Simulation summary

In2O3 (Ia-3) at a substitutional W doping level of 1.9×10²¹/cm³ (6.25% of In positions), periodic array of neutral dopants, site beside 6 O, at the undoped r2SCAN lattice, a competing form, moved to the site beside 6 O, site symmetry -3 | r2SCAN (remark: not checked against measurements) | energy relative to the preferred form with site symmetry 2 0.21 eV | mean nearest-neighbor distance of W 2.057 Å | displacement of W from the lattice site 0.00 Å | magnetic moment per dopant 2.04 μB